First-principles data

r2SCAN+rVV10 predicts that one He atom on free-standing monolayer h-BN with a triangular nine-atom hole (six B and three N) whose 9 rim atoms each carry one H (at the maximum of the minimum-energy path through the sheet) has a pore expansion, average in-plane shift of the nearest H atoms away from the guest of 0.02 Å.